Simulation summary

crystal & symmetry & system & functional & remark & result \\
\hline
CuAl2 & I4/mcm & freestanding NW (wire axis ∥ [100], D = 0.8 nm), 21 atoms per unit cell, composition Al14Cu7 & PBEsol on rescaled r2SCAN geometries & - & density of states at the Fermi level 0.350 states/(eV atom) \\
Pd2Si & P-62m & freestanding NW (wire axis ∥ [0001], D = 0.96 nm), 18 atoms per unit cell, composition Pd12Si6 & RPBE on rescaled r2SCAN geometries & - & density of states at the Fermi level 0.445 states/(eV atom) \\
Pd2Al3 & P-3m1 & chemical (antisite) disorder, long-range order parameter S = 0.75, with 1 fully ordered and 0 fully disordered & PBEsol & - & density of states at the Fermi level 0.28 states/(eV atom); energy above the perfect crystal 0.135 eV/atom \\
WC & P-6m2 & free-standing 2.41 nm thick (0001) film, 17 atomic layers, both faces W-terminated & RPBE on rescaled r2SCAN geometries & - & density of states at the Fermi level 0.177 states/(eV atom) \\
NbP & I41md & freestanding NW (wire axis ∥ [110], D = 0.42 nm), 4 atoms per unit cell, composition Nb2P2 & RPBE on rescaled r2SCAN geometries & the relaxation wasn't fully converged & density of states at the Fermi level 0.546 states/(eV atom) \\
Ir & Fm-3m & freestanding NW (wire axis ∥ [110], D = 0.82 nm), periodic cell containing 10 atoms & RPBE on rescaled r2SCAN geometries & functionals differ widely on its moments & density of states at the Fermi level 2.07 states/(eV atom) \\
MoSi2 & I4/mmm & freestanding NW (wire axis ∥ [110], D = 0.95 nm), 24 atoms per unit cell, composition Mo8Si16 & r2SCAN & partly reconstructed from the ideal cut; magnetic here, unlike the bulk, perhaps spuriously; functionals differ widely on its moments; another spin state competes & density of states at the Fermi level 0.563 states/(eV atom) \\
Ta & Im-3m & randomly distributed C interstitials, 3.0 defects per 100 lattice sites & r2SCAN on PBEsol geometries & - & density of states at the Fermi level 1.1 states/(eV atom) \\
Al3Sc & Pm-3m & freestanding NW (wire axis ∥ [110], D = 0.95 nm), 24 atoms per unit cell, composition Al18Sc6 & RPBE on rescaled r2SCAN geometries & - & density of states at the Fermi level 0.520 states/(eV atom) \\
PtAl & P213 & chemical (antisite) disorder, long-range order parameter S = 0.75, with 1 fully ordered and 0 fully disordered & r2SCAN on PBEsol geometries & - & density of states at the Fermi level 0.27 states/(eV atom); energy above the perfect crystal 0.209 eV/atom \\
NbSi2 & P6222 & free-standing 0.44 nm thick (0001) film, 2 atomic layers & PBEsol + non-self-consistent spin-orbit coupling on rescaled r2SCAN geometries & - & density of states at the Fermi level 0.557 states/(eV atom) \\
Mo & Im-3m & freestanding 0.63-nm-thick (100)-oriented thin film, thickness: 4 atomic layers, adsorbate: F (ordered, top side only), coverage: 10.1 atoms/nm² & r2SCAN & - & density of states at the Fermi level (per atom of the conductor) 0.627 states/(eV atom) \\
Al & Fm-3m & randomly placed interstitial N atoms, 5.8 per 100 lattice sites & LDA on PBEsol geometries & - & density of states at the Fermi level 0.38 states/(eV atom) \\
OsAl & Pm-3m & chemical (antisite) disorder, long-range order parameter S = 0.75, with 1 fully ordered and 0 fully disordered & r2SCAN on PBEsol geometries & run without spin, though such a defect may be magnetic & density of states at the Fermi level 0.52 states/(eV atom); energy above the perfect crystal 0.115 eV/atom \\
Al3Nb & I4/mmm & randomly distributed substitutional Al on Nb sites, DO22 structure, 12.0 defects/100 lattice sites = 48% of Nb positions & LDA on PBEsol geometries & a cell changed shape, which a film might not allow & density of states at the Fermi level 0.37 states/(eV atom) \\
PtSi & Pnma & freestanding 0.18-nm-thick (010)-oriented thin film, thickness of 1 atomic plane & PBEsol on rescaled r2SCAN geometries & as cut, the layer is separate chains rather than a bonded sheet; partly reconstructed from the ideal cut & density of states at the Fermi level 0.558 states/(eV atom) \\
CoSi2 & Fm-3m & freestanding 0.31-nm-thick (111)-oriented thin film, 3 atomic layers, Si termination top and bottom, bulk-truncated d_12(Si–Co) = 0.77 Å & r2SCAN & - & density of states at the Fermi level 0.392 states/(eV atom) \\
IrAl & Pm-3m & free-standing 0.64 nm thick (110) film, 3 atomic layers, with 7.9 N atoms/nm² adsorbed in an ordered layer on the top face & r2SCAN & the adsorbed layer is unstable against desorbing as molecules & density of states at the Fermi level (per atom of the conductor) 0.636 states/(eV atom) \\
Au & Fm-3m & freestanding 0.62-nm-thick (100)-oriented thin film, 3 monolayers & RPBE on rescaled r2SCAN geometries & - & density of states at the Fermi level 0.319 states/(eV atom) \\
Cu & Fm-3m & freestanding 1.24-nm-thick (111)-oriented thin film, thickness: 6 atomic layers, adsorbate: O (ordered, top side only), coverage: 9 atoms/nm² & r2SCAN & magnetic here, unlike the bulk, perhaps spuriously; functionals differ widely on its moments & density of states at the Fermi level (per atom of the conductor) 0.344 states/(eV atom) \\
CoSi & P213 & freestanding 0.76-nm-thick (111)-oriented thin film, 12 atomic planes, top and bottom surfaces differ, upper one terminated by Co and cut 0.71 Å above the nearest underlying Si plane & RPBE on rescaled r2SCAN geometries & functionals differ widely on its moments & density of states at the Fermi level 0.665 states/(eV atom) \\
CoAl & Pm-3m & free-standing 0.64 nm diameter [111] nanowire, 14 atoms per repeat, as Al7Co7 & r2SCAN on rescaled PBEsol geometries & - & density of states at the Fermi level 0.314 states/(eV atom) \\
Ru20Si80 (amorphous) & - & melt-and-quench method & LDA on PBEsol geometries & not fully relaxed; a learned potential made the glass & density of states at the Fermi level 0.27 states/(eV atom) \\
RuSi & Pm-3m & randomly distributed substitutional Si on Ru sites, Ru-site fraction 12%, overall site fraction 6.1/100 & PBEsol & many defects may have changed form on relaxing; not fully relaxed & density of states at the Fermi level 0.23 states/(eV atom) \\